DFT results

formula & symmetry & method & remark & enthalpy of formation [eV/atom] & experiment \\
\hline
Ba2NbPbO6 & P4/mmm & LAK & doubtful: it includes the strain energy of another functional's geometry & -2.57 & - \\
GaAlC (gallium aluminum carbide) & F$\bar{4}$3m & MACE-MPA-0 (machine-learned potential) & - & 0.83 & - \\
Li-Rh-Al compound LiRhAl$_{2}$ & Fm$\bar{3}$m & DFT-r2SCAN & - & -0.75 & - \\
ordered Hf$_{0.25}$Zr$_{0.75}$Se$_{2}$ & P$\bar{4}$2m & DFT-PBE & - & -1.08 & - \\
Hf3CN2 & Cmcm & DFT-r2SCAN & - & -1.70 & - \\
W$_{2}$MoReTe$_{8}$ (tungsten molybdenum rhenium telluride) & Pmm2 & DFT (LDA) & doubtful: it includes the strain energy of another functional's geometry & -0.08 & - \\
Hf$_{2}$Nb$_{2}$CrN$_{5}$ (hafnium niobium chromium nitride) & R3m & SevenNet-0 (machine-learned potential) & - & -1.17 & - \\
BaO$_{2}$ (barium oxide) & Pnma & DFT-PBEsol & - & -1.92 & BaO2 (I4/mmm): formation enthalpy -628 kJ/mol \\
TaNbO5 & I4mm & DFT-PBEsol & - & -2.66 & - \\
Mn-Fe-Ni compound MnFeNi$_{6}$ & P4/mmm & DFT-PBE & - & -0.11 & - \\
ZrWAg2S4 & P3m1 & PBE+D3(BJ) & - & -0.71 & - \\
InGaAlAs$_{3}$ (indium gallium aluminum arsenide) & P3m1 & DFT-PBEsol & - & -0.29 & - \\
W-Ru compound W$_{3}$Ru & Pm$\bar{3}$n & DFT-PBE & - & 0.08 & - \\
Fe-Co-Cu compound Fe$_{2}$Co$_{3}$Cu$_{3}$ & P$\bar{4}$m2 & DFT-PBE & - & 0.10 & - \\
NbCo$_{6}$Ge$_{3}$Si$_{3}$ & P6mm & DFT-r2SCAN & doubtful: it includes the strain energy of another functional's geometry & -0.26 & - \\
Na$_{2}$Bi$_{2}$S$_{3}$Se & Imm2 & DFT-PBE & - & -0.71 & - \\